Computed values

bare β-Ga2O3(010), reaction GaCl3(PEt3)* + PEt3(g) → GaCl3(PEt3)2* at a top Ga atom (originally bonded to 3 O), 1.37 nm² cell by HSE06-D3(BJ)//r2SCAN+rVV10 (remark: not checked against measurements; a state may be metastable; crowded by its periodic images; the surface is metastable, as it has a lower form) => ΔE of ligand uptake -0.61 eV
bare (100) facet of CaO, reaction CaCl2* + NH3(g) → CaCl2(NH3)* at a top Ca atom (originally bonded to 5 O), 1.37 nm² cell by rev-vdW-DF2//r2SCAN+rVV10 (remark: not checked against measurements; a state may be metastable) => ΔE of ligand uptake -0.14 eV
SnF$_{4}$(001), reaction SnI3* + F* + SiI4(g) → SnI4* + SiFI3(g) at a top Sn atom (originally bonded to 6 F), 1.65 nm² cell by r2SCAN+rVV10 (remark: not checked against measurements; a state may be metastable) => ΔE of ligand uptake -0.64 eV
fluorinated α-Al$_{2}$O$_{3}$ (0001) surface with an F coverage of 10.2 nm⁻², reaction Al(NMe2)* + F* + HNMe2(g) → Al(NMe2)2* + HF(g) at a top Al atom (originally bonded to 3 F and 3 O), in a rebuilt form of the surface, 1.37 nm² cell by HSE06-D3(BJ)//r2SCAN+rVV10 (remark: not checked against measurements; the surface has many rebuilt forms, and lower ones may exist) => ΔE of ligand uptake 0.10 eV
NiCl2(10-14) with one added NiCl2 unit, reaction Ni* + TMEDA(g) → Ni(TMEDA)* (TMEDA = tetramethylethylenediamine) at the added Ni atom (originally bonded to 4 Cl), 1.44 nm² cell by ωB97M-V//r2SCAN+rVV10 (remark: not checked against measurements) => ΔE of ligand uptake -3.01 eV
CrF$_{3}$(01$\bar{1}$2) at its fivefold site, reaction Cr* + F* + Hacac(g) → Cr(acac)* + HF(g) at a top Cr atom (originally bonded to 5 F), 1.27 nm² cell by r2SCAN+rVV10 (remark: not checked against measurements) => ΔE of ligand uptake -1.57 eV
SrF2(111), reaction Sr* + en(g) → Sr(en)* (en = ethylenediamine) at a top Sr atom (originally bonded to 7 F), 1.29 nm² cell by r2SCAN+rVV10 (remark: not checked against measurements) => ΔE of ligand uptake -0.92 eV
ZnF$_{2}$(110), reaction Zn* + F* + CF3COOH(g) → Zn(CF3COO)* + HF(g) at a top Zn atom (originally bonded to 5 F), 1.65 nm² cell by HSE06-D3(BJ)//r2SCAN+rVV10 (remark: not checked against measurements) => ΔE of ligand uptake -0.58 eV
fluorinated Y$_{2}$O$_{3}$(111) surface of the bixbyite phase at a F coverage of 3.1 nm⁻², reaction YH* + F* + H2(g) → YH2* + HF(g) at a top Y atom (originally bonded to 3 O and 3 F), 1.94 nm² cell by ωB97M-V//r2SCAN+rVV10 (remark: not checked against measurements) => ΔE of ligand uptake 2.38 eV
HfF4(-111), reaction HfH2* + F* + H2(g) → HfH3* + HF(g) at a top Hf atom (originally bonded to 6 F), 1.78 nm² cell by RPBE//r2SCAN+rVV10 (remark: not checked against measurements) => ΔE of ligand uptake 1.66 eV
CdF$_{2}$(111), reaction CdCl* + F* + SiCl4(g) → CdCl2* + SiFCl3(g) at a top Cd atom (originally bonded to 7 F), 1.50 nm² cell by r2SCAN+rVV10 (remark: not checked against measurements) => ΔE of ligand uptake -1.26 eV
fluorinated rutile SnO2(110), with 9.3 F per nm², reaction Sn(OCH3)3* + F* + Si(CH3)3(OCH3)(g) → Sn(OCH3)4* + SiF(CH3)3(g) at a top Sn atom (originally bonded to 5 O and 1 F), 1.29 nm² cell by r2SCAN+rVV10 (remark: not checked against measurements; a state may be metastable; sensitive to the slab's thickness) => ΔE of ligand uptake -0.33 eV
GaF3(01-12) at its fivefold site, reaction Ga* + NMe3(g) → Ga(NMe3)* at a top Ga atom (originally bonded to 5 F), 2.01 nm² cell by ωB97M-V//r2SCAN+rVV10 (remark: not checked against measurements) => ΔE of ligand uptake -2.07 eV
AgCl(100), reaction Ag* + Cl* + HBr(g) → AgBr* + HCl(g) at a top Ag atom (originally bonded to 4 Cl), 1.81 nm² cell by r2SCAN+rVV10 (remark: not checked against measurements; the whole slab distorted, so it may not be the real surface) => ΔE of ligand uptake -0.34 eV
InF$_{3}$(01$\bar{1}$2), reaction In* + NMe3(g) → In(NMe3)* at a top In atom (originally bonded to 6 F), 1.17 nm² cell by HSE06-D3(BJ)//r2SCAN+rVV10 (remark: not checked against measurements; a state may be metastable) => ΔE of ligand uptake -1.16 eV
fluorinated ($\bar{1}$11) surface of monoclinic ZrO$_{2}$ with 18.0 F atoms per nm², reaction Zr(acnac)2* + F* + Hacnac(g) → Zr(acnac)3* + HF(g) (acnac = 4-iminopent-2-en-2-olate) at a top Zr atom (originally bonded to 6 F; already out on the surface, 6.4 Å from its lattice site), in a rebuilt form of the surface, 1.33 nm² cell by r2SCAN+rVV10 (remark: not checked against measurements; crowded by its periodic images; includes a rearrangement of the surface; the last uptake includes an O atom's return to its site; the surface has many rebuilt forms, and lower ones may exist; the surface is metastable, as it has a lower form) => ΔE of ligand uptake 0.63 eV